DFT results

We ran r2SCAN on LaGd3Cd12 (P-6m2) and found that its formation energy from the elements is -0.3 eV per atom.

We ran PET-MAD-S 1.6 (machine-learned potential) on Sn₂Ge₃Se₅ (R3̄m) and found that its formation energy from the elements is -0.2 eV per atom.

When C12H32N2S9 (C2) is calculated with rVV10, the formation energy from the elements is -0.2 eV per atom.

When Al₄CuTi₂ (R3̄m) is calculated with LDA (remark: doubtful: it includes the strain energy of another functional's geometry), the formation energy from the elements is -0.1 eV per atom.

When Ga₇NP₃As₃ (R3m) is calculated with HSE06 (remark: doubtful: it includes the strain energy of another functional's geometry), the formation energy from the elements is -0.3 eV per atom.

We ran RPA@r2SCAN on WRuCo (P63/mmc) and found that its formation energy from the elements is 0.1 eV per atom.

When Cu₃In₂ (R3̄m) is calculated with r2SCAN+rVV10 (remark: doubtful: it includes the strain energy of another functional's geometry), the formation energy from the elements is 0.3 eV per atom.

We ran vdW-DF-C09 on HgZn₂N₆F₆ (C2/m) and found that its formation energy from the elements is -1.3 eV per atom.

When BiIn₂Ni₅ (I4/mmm) is calculated with AM05 (remark: doubtful: it includes the strain energy of another functional's geometry), the formation energy from the elements is 0.2 eV per atom.

We ran LDA on Ge₄SSe₂Te (P4mm) and found that its formation energy from the elements is -0.2 eV per atom.

We ran HSE06 on NiCaO₃ (Pm3̄m) (remark: doubtful) and found that its formation energy from the elements is -1.5 eV per atom.

We ran HSE06 on Zr2Ni2Cu (C2/c) and found that its formation energy from the elements is -0.3 eV per atom.

We ran MACE-MPA-0 (machine-learned potential) on Mg2CuHg3O6 (C2/m) and found that its formation energy from the elements is -1.2 eV per atom.

We ran mBEEF on HfZrRu2N4 (P3m1) (remark: doubtful: it includes the strain energy of another functional's geometry) and found that its formation energy from the elements is -0.6 eV per atom.

We ran PET-OMAD-S (machine-learned potential) on Al₂CaAs₂ (R3̄m) and found that its formation energy from the elements is -0.7 eV per atom.

When TiHfSi (P4/nmm) is calculated with HSE06, the formation energy from the elements is -0.4 eV per atom.